Crystal & Space group & System & Functional & Calculated bandgap [eV] \\
\hline
CuAuRb$_2$Te$_2$ & C2/m, monoclinic & - & mBJ & 2.04 \\
GaAuTe$_2$ & P1, triclinic & biaxially strained by -1% in the (001) plane & M08-SO & 2.52 \\